{"formula": "polar o-Hf0.5Zr0.5O2 co-doped with cation-site Sc (3.12%) and anion-site F (1.56%)", "case": "zero stress, one Zr16Hf15ScO63F special quasirandom structure (SQS)", "xc": "r2SCAN+rVV10", "remark": "not checked against measurements", "mean optical permittivity": 4.86}